Computed values

DFT (PBEsol) gives zinc blende AlN (σij = 0 for all components) (remark: not checked against measurements) a relative energy with respect to the wurtzite phase of 44.5 meV per formula unit. r2SCAN+rVV10 gives columnar-ordered Y-substituted wurtzite AlN (Y on 8.33% of cation sites, filled columns parallel to the c axis) (Al₄₄Y₄N₄₈ supercell, zero stress) an open-circuit LA velocity along c, vL^D of 10.43 km/s. ωB97M-V//ωB97X-D3(BJ) gives gas-phase elimination of an atomic fluorine anion from C₂F₃I⁻ to leave CFICF (parent molecule: trifluoroiodoethylene) (remark: not checked against measurements) a dissociation energy at 0 K of 3.09 eV. rev-vdW-DF2 predicts that the reaction CCO* → C2* + O* on Mo(110) precovered with 10.7 O per nm² (1.12 nm² cell) (remark: this method missed its lab check on clean surfaces' barriers; the layer rearranges into a higher form than its reference, and a lower one may exist; the layer has a lower arrangement that the search missed; the barrier may be too high, as the path starts above the reactants' lowest state) has a reverse activation barrier from the separately adsorbed products of 2.15 eV. HSE06 hybrid DFT gives a vacancy of O in β-Ga2O3 (C2/m) (charge +1, spin 1/2, on the O site with 3 Ga at a mean 1.91 Å, about Cs symmetry, nucleus: O with 3 Ga at 1.84 to 1.96 Å, 3.55 Å from the atom with the most spin, mean of 2 alike) (remark: this charge is never the stable one) a ¹⁷O A-tensor eigenvalue of smallest magnitude of -9.35 MHz, an intermediate-magnitude principal value of the ¹⁷O hyperfine tensor of -9.44 MHz, a largest-magnitude principal value of the ¹⁷O hyperfine tensor of -15.1 MHz and a core-polarisation term of the isotropic ¹⁷O HFCC of 1.17 MHz. RPBE + defect scattering theory predicts that a substitutional rhodium impurity in Ir (Fm3̄m) (remark: spin-orbit coupling would change it) has a residual resistivity increase per at.% of defects, dilute limit of 0.176 μΩ cm per at.%. r2SCAN+rVV10 gives P21/c Hf₀.₅Zr₀.₅O₂ with 6.25% of the cations replaced by Al, charge-balanced by O vacancies at 1.56% site concentration (film constrained in plane to the (001) net of the polar phase, biaxially strained by +1%, own lowest-energy orientation, alloy modeled by one Hf₁₅Zr₁₅Al₂O₆₃ SQS) an average dynamical charge of Al, Born (transverse) of 3.33 e, an average dynamical charge of Hf, Born (transverse) of 5.12 e, an average dynamical charge of Zr, Born (transverse) of 5.22 e and an average dynamical charge of O, Born (transverse) of -2.57 e. r2SCAN on HSE06 geometries predicts that a substitutional iron impurity at the tin site in rutile SnO₂ (P4₂/mnm) (charge +1, spin 3/2, about D2h symmetry) (remark: the ground state is unsure) has a total spin population on the Fe atoms of 2.72 electrons, a total spin population on the O atoms of 0.26 electrons and a total spin population on the Sn atoms of 0.02 electrons.